{"compound": "Mg5Zn2In", "space_group": "Fmmm", "system": "neutral O interstitial, 32-atom cell, from the pure elements", "method": "HSE06", "remark": "doubtful: it includes the strain energy of another functional's geometry", "formation enthalpy [eV]": -4.14}